{"formula": "monoclinic CGe8Si7", "sg": "Cm", "case": "under 4 GPa", "xc": "DFT-PBEsol", "calculated energy band gap [eV]": 0.00}
{"formula": "CuPt-ordered AlAs2Ga", "sg": "R3m", "xc": "SevenNet-l3i5 (machine-learned potential)", "softest optical mode frequency at q = 0 (negative if unstable) [cm⁻¹]": 69.54}
{"formula": "tetragonal Rh-Ni-Al compound RhNiAl2", "sg": "P4/mmm", "xc": "DFT-PBE", "a [Å]": 2.961, "cell parameter along the c axis [Å]": 5.871, "theoretical density [g/cm³]": 6.956, "nearest-neighbor distance averaged over all atoms [Å]": 2.540}
{"formula": "Sc2O3", "sg": "R-3c", "case": "-1% uniaxial strain along [0001]", "xc": "DFT-PBEsol", "a [Å]": 5.335, "cell parameter along the c axis [Å]": 14.02, "theoretical density [g/cm³]": 3.977, "nearest-neighbor distance averaged over all atoms [Å]": 2.059, "shortest center-to-vertex distance in the Sc coordination polyhedron [Å]": 2.059, "longest Sc–neighbour distance in the first coordination sphere [Å]": 2.183, "experimental value": "unstrained Sc2O3 (Ia-3): density = 3.864 g/cm³ (powder, given as specific gravity)"}
{"formula": "hexagonal tantalum niobium carbide (TaNbC2)", "sg": "P-6m2", "xc": "PET-MAD-S 1.6 (machine-learned potential)", "softest optical mode frequency at q = 0 (negative if unstable) [cm⁻¹]": 188.5}
{"formula": "monoclinic AlGaIn2Mg2O8", "sg": "Pm", "case": "+3% uniaxial strain parallel to [001]", "xc": "DFT-PBE", "longest In–neighbour distance in the first coordination sphere [Å]": 2.257, "⟨ε⊥⟩ [%]": -0.862}
{"formula": "monoclinic GeN8Si5", "sg": "Pm", "case": "-1% (001) biaxial strain", "xc": "HSE06@PBE", "calculated Eg^dir [eV]": 5.854}
{"formula": "IrNiGeSi", "sg": "Pmc21", "case": "+3.6% uniaxial strain along [001], other dimensions held", "xc": "DFT (LDA)", "density of states within about 0.2 eV of the Fermi energy [states/eV per atom]": 0.357, "uniaxial tensile stress (negative in compression) [GPa]": 11.60}
{"formula": "hexagonal CNTa2", "sg": "P-6m2", "case": "-1.2% uniaxial strain parallel to [0001]", "xc": "DFT-PBE", "softest optical mode frequency at q = 0 (negative if unstable) [cm⁻¹]": 127.9}
{"formula": "cubic sodium lanthanum tin oxide (NaLaSn2O6)", "sg": "Fm-3m", "xc": "PBE0@PBE", "calculated Eg^dir [eV]": 3.710}
{"formula": "GaAl2PAs2", "sg": "P3m1", "case": "+0.5% uniaxial strain along [0001]", "xc": "GFN1-xTB (tight binding)", "mean atomic volume [Å³ per atom]": 22.2}
{"formula": "orthorhombic BN", "sg": "Fmm2", "case": "-2% uniaxial strain parallel to [001]", "xc": "rev-vdW-DF2", "energy difference ΔE with respect to the unstrained lattice [meV atom⁻¹]": 9.755, "uniaxial tensile stress (negative in compression) [GPa]": -17.36}
{"formula": "HfTi2Nb2N5", "sg": "R3m", "case": "-2% uniaxial strain along [0001]", "xc": "DFT-PBE", "mean atomic volume [Å³ per atom]": 10.4}
{"formula": "orthorhombic lithium niobium oxide (Li3NbO4)", "sg": "Pnma", "xc": "DFT (r2SCAN)", "theoretical density [g/cm³]": 3.201, "nearest-neighbor distance averaged over all atoms [Å]": 1.885, "a [Å]": 11.03, "length of lattice vector b [Å]": 6.490, "cell parameter along the c axis [Å]": 5.151, "mean Nb-site bond distance (CN = 4) [Å]": 1.854}
{"formula": "Ni2ZnCu", "sg": "Fm-3m", "xc": "revPBE", "Fermi velocity averaged over the Fermi surface [10⁵ m/s]": 5.525}
{"formula": "cubic barium strontium zirconium oxide (BaSrZr2O6)", "sg": "Fm-3m", "xc": "SevenNet-l3i5 (machine-learned potential)", "mean atomic volume [Å³ per atom]": 15.1}
{"formula": "HfMoO5", "sg": "Pm", "case": "+0.75% biaxial strain in the (001) plane", "xc": "DFT-PBEsol", "longest O–neighbour distance in the first coordination sphere [Å]": 2.157, "perpendicular strain ε⊥ along the (001) normal [%]": -0.328}
{"formula": "hexagonal hafnium molybdenum nitride (HfMoN2)", "sg": "P-6m2", "xc": "DFT (LDA)", "formation energy from the elements [eV/atom]": -1.27}
{"formula": "orthorhombic GePd2Pt4Si2", "sg": "Immm", "xc": "DFT (r2SCAN)", "longest Ge–neighbour distance in the first coordination sphere [Å]": 2.553}
{"formula": "MnFeTe2", "sg": "P-3m1", "case": "+0.5% biaxial strain in the (0001) plane", "xc": "DFT-PBEsol", "calculated energy band gap [eV]": 0.00}
{"formula": "monoclinic Ge2NiPt3Si2", "sg": "Pm", "xc": "DFT-PBEsol", "mean atomic volume [Å³ per atom]": 14.7}
{"formula": "Al2NP", "sg": "P3m1", "xc": "PET-OMAD-S (machine-learned potential)", "G_VRH [GPa]": 45.11, "Young's modulus E in the Hill approximation [GPa]": 119.6, "C11 [GPa]": 166.2, "C12 [GPa]": 78.71, "C13 [GPa]": 79.15, "C33 [GPa]": 232.5}
{"formula": "hexagonal cadmium indium gallium oxide (Cd2InGaO5)", "sg": "P63/mmc", "case": "+1.6% (10-10) biaxial strain", "xc": "HSE06@PBE", "calculated energy band gap [eV]": 1.50}
{"formula": "cubic scandium zirconium oxide (Sc2Zr2O7)", "sg": "Fd-3m", "xc": "SevenNet-0 (machine-learned potential)", "bulk modulus [GPa]": 175}
{"formula": "KBiTiO4", "sg": "P4/nmm", "xc": "DFT (LDA)", "remark": "doubtful: it includes the strain energy of another functional's geometry", "formation energy from the elements [eV/atom]": -2.43}
{"formula": "orthorhombic GeHfSiTi", "sg": "Pmm2", "xc": "PW91", "density of states within about 0.2 eV of the Fermi energy [states/eV per atom]": 0.510}
{"formula": "tetragonal barium tin titanium oxide (Ba3SnTi2O9)", "sg": "P4/mmm", "case": "+1% (100) biaxial strain, out-of-plane dimension fixed", "xc": "r2SCAN+D3(BJ)-ATM", "energy difference ΔE with respect to the unstrained lattice [meV atom⁻¹]": 3.362, "mean in-plane stress σ∥ (positive = tensile) [GPa]": 3.979}
{"formula": "orthorhombic titanium niobium oxide (TiNbO4)", "sg": "Pmma", "case": "-1.5% uniaxial strain parallel to [010]", "xc": "DFT (r2SCAN)", "longest Nb–neighbour distance in the first coordination sphere [Å]": 2.078, "⟨ε⊥⟩ [%]": 0.629}
{"formula": "tungsten molybdenum sulfide (WMoS4)", "case": "freestanding sheet, biaxial in-plane strain ε = -1%", "xc": "hybrid DFT (HSE06)", "calculated energy band gap [eV]": 2.36}
{"formula": "I2LaTe2", "case": "freestanding sheet, same cell size and shape as HfTe2I2", "xc": "DFT-PBEsol", "average electron effective mass [mₑ]": 1.40}
{"formula": "trigonal Cd2S3SeZn2", "sg": "P3m1", "case": "-1.5% (0001) biaxial strain", "xc": "DFT-PBEsol", "remark": "without LO-TO splitting", "ω_max(Γ) [cm⁻¹]": 337}
{"formula": "rhombohedral tin silicide (SnSi3)", "sg": "R-3m", "case": "same cell size and shape as GeSi3", "xc": "GFN1-xTB (tight binding)", "remark": "without LO-TO splitting", "ω_max(Γ) [cm⁻¹]": 579}